DFT results

When the reaction SiH2Cl2(g) → SiH2Cl* + Cl* (dissociative adsorption; SiH2Cl goes to the Ge atom and Cl to the Si atom) at the two atoms of one dimer (bare Ge and bare Si) on otherwise H-saturated Ge(001)(2×1) (slab model with a 2.56 nm² lateral cell) is calculated with transition-state theory on RPBE//r²SCAN+rVV10 (remark: r2SCAN+rVV10 missed its lab check on barriers; a barrierless path may exist), the log10 of the reaction rate per free site in s⁻¹ from the gas at 1 Torr and 300 °C is -2.6, the log10 of the reaction rate per free site in s⁻¹ from the gas at 1 Torr and 400 °C is -2.1 and the log10 of the reaction rate per free site in s⁻¹ from the gas at 1 Torr and 500 °C is -1.6.

We ran transition-state theory on rev-vdW-DF2//r²SCAN+rVV10 on the etch step (*O)3Si(SH) + HCl(g) → (*O)2SiCl(SH) + *OH (HCl breaking the Si-O back bond) on α-cristobalite SiO2(101) with 4.9 single silanols per nm² (1.63 nm² cell) (remark: r2SCAN+rVV10 missed its lab check on barriers) and found that its log10 of the reaction rate per free site in s⁻¹ from the gas phase at 1 Torr and 25 °C is -21.3, its log10 of the reaction rate per free site in s⁻¹ from the gas phase at 1 Torr and 250 °C is -11.1, its log10 of the reaction rate per free site in s⁻¹ from the gas phase at 1 Torr and 600 °C is -5.7, its log base 10 of the per-second reaction rate constant of the adsorbed species at 25 °C is -16.5, its log base 10 of the per-second reaction rate constant of the adsorbed species at 250 °C is -4.0 and its log base 10 of the per-second reaction rate constant of the adsorbed species at 600 °C is 2.6.

When the reaction SiF4(g) → SiF3* + F* (dissociative adsorption) at two neighbouring rebonded atoms at a step's foot (bare Si and bare Si) on otherwise H-covered Si(001)-2×1 with rebonded SB steps (4.73 nm² cell) is calculated with transition-state theory on HSE06-D3(BJ)//r²SCAN+rVV10 (remark: r2SCAN+rVV10 missed its lab check on barriers), the log10 of the reaction rate per free site in s⁻¹ from the gas at 1 Torr and 400 °C is 1.1, the log10 of the reaction rate per free site in s⁻¹ from the gas at 1 Torr and 600 °C is 1.4, the log10 of the reaction rate per free site in s⁻¹ from the gas at 1 Torr and 800 °C is 1.7 and the log10 of the reaction rate per free site in s⁻¹ from the gas at 1 Torr and 1000 °C is 1.9.

We ran transition-state theory on HSE06-D3(BJ)//r²SCAN+rVV10 with a ωB97M-V cluster correction on the reaction SiH2I2(g) → SiH2I* + I* (dissociative adsorption) at two bonded surface atoms (bare Ge and bare Ge) on Ge(110) surface with all other surface sites capped by H (slab model with a 1.36 nm² lateral cell) (remark: r2SCAN+rVV10 missed its lab check on barriers) and found that its log10 of the reaction rate per free site in s⁻¹ from the gas at 1 Torr and 300 °C is 3.5, its log10 of the reaction rate per free site in s⁻¹ from the gas at 1 Torr and 400 °C is 3.0, its log10 of the reaction rate per free site in s⁻¹ from the gas at 1 Torr and 500 °C is 2.6, its log10[k(300 °C)/s⁻¹], starting from the adsorbed state is 9.9, its log10[k(400 °C)/s⁻¹], starting from the adsorbed state is 10.2 and its log10[k(500 °C)/s⁻¹], starting from the adsorbed state is 10.4.

We ran transition-state theory on RPBE//r²SCAN+rVV10 on the reaction AsH3(g) → AsH2* + H* (dissociative adsorption) at the two atoms of one dimer (bare Si and bare Si) on clean Si(001)-(2×1) surface with a nearby As atom in the nearest equivalent top site without a bond to the reaction site (slab model with a 2.36 nm² lateral cell) (remark: r2SCAN+rVV10 missed its lab check on barriers; a lower path may exist) and found that its log10 of the reaction rate per free site in s⁻¹ from the gas at 1 Torr and 400 °C is 1.0, its log10 of the reaction rate per free site in s⁻¹ from the gas at 1 Torr and 600 °C is 1.4, its log10 of the reaction rate per free site in s⁻¹ from the gas at 1 Torr and 800 °C is 1.6 and its log10 of the reaction rate per free site in s⁻¹ from the gas at 1 Torr and 1000 °C is 1.9.

We ran transition-state theory on r²SCAN+rVV10 on the etch step (*N)2SiF2 + HF(g) → (*N)SiF3 + *NH (HF breaking the Si-N back bond, with a neighbouring group of the surface as the proton's relay; once the site has reacted with 1 HF; the site also has a dative bond to *NH) on a-Si3N4 with 4.3 NH2/nm² and 4.3 NH/nm² (at the Si that starts bonded to F at 1.64, F at 1.68, N at 1.86, N at 1.96 and N at 1.97 Å, whose 1.86 Å bond breaks, 1.16 nm² cell) (remark: this method missed its lab check on barriers; its edge-sharing tetrahedra may be unusually reactive; one patch of a glass that a learned potential made; one site of one small amorphous model; the surface is metastable, as it has a lower form) and found that its log10 of the reaction rate per free site in s⁻¹ from the gas phase at 1 Torr and 250 °C is -1.1, its log10 of the reaction rate per free site in s⁻¹ from the gas phase at 1 Torr and 600 °C is 0.4, its log base 10 of the per-second reaction rate constant of the adsorbed species at 25 °C is -10.2, its log base 10 of the per-second reaction rate constant of the adsorbed species at 250 °C is -0.3 and its log base 10 of the per-second reaction rate constant of the adsorbed species at 600 °C is 4.9.